Calculated properties

TASK predicts that a B_Si substitution at a Si dangling bond backed by two C and one N, near the interface of nitridated SiO2 on 4H-SiC(11-20) (0.7 Å into the 4H-SiC from interface 2) (remark: one site in one model; one charge is only metastable; the same calculation in HSE06 missed its lab check) has a trap energy E_T − E_V for the +1/0 transition, with E_V of 4H-SiC of -1.13 eV, a trap energy E_T − E_V for the 0/-1 transition, with E_V of 4H-SiC of 3.20 eV and a trap energy E_T − E_V for the -1/-2 transition, with E_V of 4H-SiC of 3.48 eV.